{"formula": "FeSrO₂Cl", "sg": "C2/m", "case": "(110) slab, film thickness 10.8 Å", "xc": "HSE12s", "remark": "not the ground state", "net magnetic moment [μB/atom]": 1.00}
{"formula": "A15 PdV₃", "case": "substitutional cadmium impurity at the palladium site (Cd_Pd), 1/8 substitution", "xc": "GGA-PBEsol", "density of states within about 0.4 eV of the Fermi level [states/eV per atom]": 1.314}
{"formula": "TaW3N4", "sg": "P-6m2", "case": "(11-20) surface, 5.7 Å film", "xc": "PET-OMat-S (machine-learned potential)", "surface energy [J/m2]": 1.77}
{"formula": "Ta4Nb3V", "sg": "P4/mmm", "case": "neutral Nb-on-V antisite, 32-atom cell, from the pure elements", "xc": "r2SCAN meta-GGA", "formation energy [eV]": 0.01}
{"formula": "KNa2AsI6", "sg": "R3", "case": "Zn substituting for As, 1 in 4", "xc": "r²SCAN+D3(BJ)", "net spin moment of the cell [μB]": 1, "largest spin moment on one atom [μB]": 0.098}
{"formula": "Sn", "sg": "P6₃/mmc", "case": "(0001) slab, hydrogen-terminated film, 22.7 Å thick", "xc": "PBEsol+D3", "work function [eV]": 4.25}
{"formula": "VNaCs₂F₆", "sg": "R3̄m", "case": "substitutional lead impurity at the vanadium site (Pb_V) (site 1 of 2), 1/4 substitution", "xc": "r²SCAN+rVV10", "remark": "doubtful: the run may have ended in a false, metastable or unconverged electronic or spin state", "calculated widest gap near the Fermi level [eV]": 1.804, "calculated gap between filled and empty levels [eV]": 0.000}
{"formula": "NbIr", "sg": "P4/mmm", "xc": "HSEsol", "density of states within about 0.4 eV of the Fermi level [states/eV per atom]": 0.667}
{"formula": "In3GaAl2N6", "sg": "C2", "xc": "r²SCAN+D3(BJ)", "calculated band gap [eV]": 1.48}
{"formula": "β-AuTi₃", "xc": "optPBE-vdW", "density of states within about 0.4 eV of the Fermi level [states/eV per atom]": 1.160}
{"formula": "A15 V3Au", "sg": "Pm-3n", "case": "Re substituting for V, 1 in 24", "xc": "r2SCAN meta-GGA", "remark": "doubtful: the cells may be in different spin or electronic states, so their differences needn't come from the stated change", "lattice constant a [Å]": 4.861, "mean distance from the doped site to its 14 nearest neighbours [Å]": 2.820, "change in volume per atom [%]": 1.321}
{"formula": "In₅Ti₂", "sg": "P4/mbm", "case": "(100) slab, film thickness 9.9 Å", "xc": "PET-OMat-S (machine-learned potential)", "surface energy [J/m2]": 0.96}
{"formula": "AgZr₅", "sg": "P4/mmm", "case": "neutral zirconium-on-silver antisite defect (Zr_Ag), silver-rich, 24 atoms/cell", "xc": "GGA-PBEsol", "formation energy [eV]": 1.18}
{"formula": "PdAuBi4", "sg": "P21/c", "case": "(010) surface, 3.4 Å film", "xc": "r2SCAN meta-GGA", "surface energy [J/m2]": 0.48}
{"formula": "Nb₂TaKRb₂O₉", "sg": "P3m1", "xc": "DFT-LDA", "volume [Å³/atom]": 12.7}
{"formula": "Hf3Ti2S10", "sg": "C2/m", "xc": "r2SCAN meta-GGA", "hole mass (harmonic mean over directions) [m_e]": 0.695}
{"formula": "Sc2GaAl2N5", "sg": "Imm2", "case": "neutral Al vacancy (site 2 of 2), 50-atom cell", "xc": "HSE06 hybrid DFT", "calculated widest gap near the Fermi level [eV]": 1.078, "calculated gap between filled and empty levels [eV]": 0.730, "net spin moment of the cell [μB]": 3, "largest spin moment on one atom [μB]": 0.663}
{"formula": "Hf₃SrN₄", "sg": "P6₃/mmc", "case": "substitutional arsenic impurity at the nitrogen site (As_N) (6-fold site), 1/24 substitution", "xc": "r²SCAN+rVV10", "remark": "doubtful: it includes the strain energy of another functional's geometry", "substitution energy [eV]": 4.36}
{"formula": "In₅HfLu₂", "sg": "Cmmm", "xc": "GGA-PBEsol", "formation energy [eV/atom]": -0.32}
{"formula": "Sn₂Mg₅", "sg": "C2/c", "xc": "HSE06 hybrid DFT", "density of states within about 0.4 eV of the Fermi level [states/eV per atom]": 0.336}
{"formula": "Mo₂Sm₂C₃", "sg": "C2/m", "xc": "GGA-PBEsol", "volume [Å³/atom]": 15.4}
{"formula": "ZnAgCuSiS₄", "sg": "Pc", "xc": "HSE12s", "remark": "doubtful: it includes the strain energy of another functional's geometry", "energy of mixing from Cu2ZnSiS4 and Ag2ZnSiS4 in the Pmn21 structure [meV/atom]": 7.249}
{"formula": "CuAl7", "sg": "P1", "case": "neutral Al vacancy (next to 10 Al and 2 Cu), 32-atom cell, Al-rich", "xc": "GGA-PBEsol", "formation energy [eV]": 0.81}
{"formula": "Ga₅PdSc", "sg": "P4/mmm", "case": "neutral missing palladium atom (V_Pd), supercell size: 28 atoms, reference: pure elements", "xc": "PET-MAD-S 1.6 (machine-learned potential)", "formation energy [eV]": 1.71}